First-principles data

La3Pt3Bi4 in I-43d, neutral Pt-on-Bi antisite, 40-atom cell, from the pure elements / PET-OMAD-S (machine-learned potential) / energy of formation: 1.02 eV
Ga3AlAsSb3 in R3m, #160, Al_Sb^{0} center (site 2 of 3), 32-atom cell, chemical potentials of the pure elements / PBEsol (remark: doubtful) / energy of formation: 1.33 eV
ordered Si0.125Ge0.875 in Pmm2, #25, V_Ge^{0} center (site 2 of 5), Si-rich limit, 32-atom supercell / rSCAN (remark: doubtful: it includes the strain energy of another functional's geometry) / energy of formation: 3.34 eV
Bi2Sb2Se3Te3 in Cm, neutral Sb vacancy (site 2 of 2), 30-atom cell, from the pure elements / MACE-MPA-0+D3(BJ) (machine-learned potential) / energy of formation: 1.44 eV
Al3AsSb2 in P-4m2, #115, V_As^{0} center, 24-atom cell, chemical potentials of the pure elements / PBE (remark: doubtful) / energy of formation: 3.23 eV
CuAu-ordered Ga0.5Al0.5N in P-4m2, #115, Li_i^{0} center, 32-atom cell, chemical potentials of the pure elements / PBEsol+D3 (remark: doubtful: it includes the strain energy of another functional's geometry) / energy of formation: 2.04 eV
Al2Se3 in Cc, #9, V_Se^{0} center (site 1 of 3), Al-rich limit, 30-atom supercell / MACE-MPA-0+D3(BJ) (machine-learned potential) / energy of formation: 1.05 eV
rock-salt BaSe in Fm-3m, #225, O_i^{0} center, Ba-rich limit, 32-atom supercell / PBE+D3(BJ) (remark: doubtful: it includes the strain energy of another functional's geometry) / energy of formation: -0.77 eV
NbW3S5Se3 in Cm, neutral W vacancy (next to 5 S and 1 Se), 24-atom cell, from the pure elements / optB86b-vdW (remark: doubtful: it includes the strain energy of another functional's geometry) / energy of formation: 5.46 eV
InGa2AlO6 in Cm, #8, In_Ga^{0} center (6-fold site), 30-atom cell, chemical potentials of the pure elements / PBE / energy of formation: 0.55 eV
InGa5N6 in Cm, neutral N vacancy (site 2 of 6), 36-atom cell, from the pure elements / PET-OMat-S (machine-learned potential) / energy of formation: 2.84 eV
HfZr2S6, V_S^{0} center (next to 1 Hf and 2 Zr) in a sheet, 27-atom cell, chemical potentials of the pure elements / PBE (remark: doubtful: it includes the strain energy of another functional's geometry) / energy of formation: 2.89 eV
fcc Cu, Cu_i^{0} center, 27-atom cell, chemical potentials of the pure elements / MACE-MPA-0 (machine-learned potential) / energy of formation: 4.05 eV
Sr2H2ClBr in P4mm, #99, V_H^{0} center, 24-atom cell, chemical potentials of the pure elements / PBEsol / energy of formation: 1.42 eV
HfTi2GeO8 in P2/m, #10, V_O^{0} center (next to 1 Hf and 2 Ti), 24-atom cell, chemical potentials of the pure elements / RPBE (remark: doubtful: it includes the strain energy of another functional's geometry) / energy of formation: 5.02 eV
Be3Cu in C2/m, #12, V_Be^{0} center (site 2 of 3), Cu-rich limit, 24-atom supercell / PET-OMat-S (machine-learned potential) / energy of formation: 0.64 eV
AgCuAl in P3m1, #156, V_Al^{0} center, 27-atom cell, chemical potentials of the pure elements / PBEsol / energy of formation: 1.14 eV
BiSb3S2Te4 in P1, #1, Te_S^{0} center (3-fold site), 30-atom cell, chemical potentials of the pure elements / LDA / energy of formation: 0.34 eV
HfSnS4 in P-3m1, #164, S_Hf^{0} center, 24-atom cell, chemical potentials of the pure elements / PBEsol (remark: doubtful: it includes the strain energy of another functional's geometry) / energy of formation: 6.34 eV
TiTaSi4 in P2_1/m, #11, V_Si^{0} center (site 4 of 4), 24-atom cell, chemical potentials of the pure elements / r2SCAN / energy of formation: 0.29 eV
β-Si3N4, Si_i^{0} center, Si-rich limit, 28-atom supercell / r2SCAN (remark: doubtful: it includes the strain energy of another functional's geometry) / energy of formation: 7.12 eV
MgScGaO4 in Imma, #74, V_O^{0} center (next to 2 Ga, 1 Mg and 1 Sc), 28-atom cell, chemical potentials of the pure elements / vdW-DF2 (remark: doubtful: it includes the strain energy of another functional's geometry) / energy of formation: 5.41 eV
monoclinic HfO2, V_O^{0} center (4-fold site), Hf-rich limit, 24-atom supercell / MACE-MPA-0 (machine-learned potential) / energy of formation: 0.91 eV
Ni3Si in Pm-3m, neutral B interstitial, 32-atom cell, Si-rich / SevenNet-0 (machine-learned potential) / energy of formation: 0.48 eV
TaSi5C6 in P3m1, #156, Si_Ta^{0} center, 48-atom cell, chemical potentials of the pure elements / r2SCAN / energy of formation: -0.44 eV
Cd2TeSe in P-4m2, neutral Te vacancy, 32-atom cell, from the pure elements / PBE / energy of formation: 2.21 eV
InGa3AlAs5 in Cm, #8, Al_Ga^{0} center (site 2 of 3), 30-atom cell, chemical potentials of the pure elements / PBE (remark: doubtful) / energy of formation: -0.26 eV
chalcopyrite MgSiAs2 in I-42d, #122, Mg_Si^{0} center, 32-atom cell, chemical potentials of the pure elements / LAK (remark: doubtful: it includes the strain energy of another functional's geometry) / energy of formation: 1.60 eV
W3MoS4Te4 in P3m1, neutral S-on-W antisite (site 2 of 3), 36-atom cell, from the pure elements / SevenNet-l3i5+D3(BJ) (machine-learned potential) / energy of formation: 2.43 eV
ZrPt3Si4 in Pm, #6, V_Zr^{0} center, 32-atom cell, chemical potentials of the pure elements / LDA (remark: doubtful: it includes the strain energy of another functional's geometry) / energy of formation: 2.46 eV
Hg2SO4 in P2/c, neutral O vacancy (site 1 of 2), 28-atom cell, from the pure elements / r²SCAN+D4 (remark: doubtful: it includes the strain energy of another functional's geometry) / energy of formation: 2.59 eV
Pd2Si in P31m, #157, V_Si^{0} center (site 2 of 2), Pd-rich limit, 27-atom supercell / PET-OMat-S (machine-learned potential) / energy of formation: 0.27 eV